{"formula": "(11-20) Ge6SiC surface", "sg": "P3m1", "case": "5.7 Å slab", "xc": "r2SCAN", "work function φ [eV]": 4.87}